First-principles data

Within transition-state theory on r2SCAN+rVV10, the reaction C6H15Si* + H2O → C6H16OSi + H* at a full inhibitor layer of butyl(dimethylamino)dimethylsilane (bound by SiMe2(nBu)(NMe2) + H* → SiC6H15* + C2H7N; 2.5 per nm²) on amorphous HfO2 with 6.7 OH per nm² (1.19 nm² cell, gas at 10 Pa) (remark: this method missed its lab check on layers' densities and losses; one patch of a glass that a learned potential made; other bonds change too; the loss may only thin the layer; the saddle may be that of another motion; with estimated vibrations) is found to have a log10 of the site-normalized net reaction rate in s⁻¹ at 150 °C, with competing channels neglected of -4.7, a log10 of the site-normalized net reaction rate in s⁻¹ at 250 °C, with competing channels neglected of -2.0, a log10 of the site-normalized net reaction rate in s⁻¹ at 350 °C, with competing channels neglected of -0.9 and a log10 of the site-normalized net reaction rate in s⁻¹ at 450 °C, with competing channels neglected of -0.5.